{"compound": "bare, distorted (100) surface of cubic TaN", "system": "surface Ta atom (bonded to 5 N, and to O of the adsorbate; 0.5 Å below the adsorbate-free surface's top heavy atom) beside reacted SOCl2 (split into OS (on Ta) and 2 × Cl (on Ta)), adsorbed at an areal density of 0.65/nm²", "method": "r2SCAN on r2SCAN+rVV10 geometries", "remark": "the thin slab distorts; the surface is metastable, as it has a lower form; other products may be lower", "ground-state QTAIM charge of Ta [e]": 2.14, "Bader charge on core-ionised Ta, counting the hole's positive charge [e]": 1.67}